Simulation summary

Calculations on few-layer WSe2 (N = 6) with AbA BcB CaC BcB CaC AbA stacking (stacking listed bottom to top, anions in uppercase) with HSE06 on r2SCAN+rVV10 geometries (remark: not checked against measurements) yield a theoretical band-gap energy of 1.61 eV.